DFT results

| formula | space group | system | theory | result |
|---|---|---|---|---|
| cubic RuAl | Pm-3m | interstitial Ar diffusion, at the highest saddle for diffusion in three dimensions, Ar next to 2 Al and 4 Ru | r2SCAN meta-GGA | ħω of Ar (softer of two modes perpendicular to the path, fixed host) 36 meV; energy ħω of the higher of the two Ar modes transverse to the diffusion path (frozen lattice) 39 meV |
| cubic NiAl | Pm-3m | one Ar atom captured by the Al monovacancy, Ar next to 8 Ni and 6 Al | r2SCAN meta-GGA | Ar LVM energy (lowest of 3 modes, fixed host) 23 meV; second-lowest of the three local vibrational mode energies of Ar (host atoms fixed) 23 meV; vibrational quantum hν of Ar in a rigid host (stiffest of three modes) 23 meV |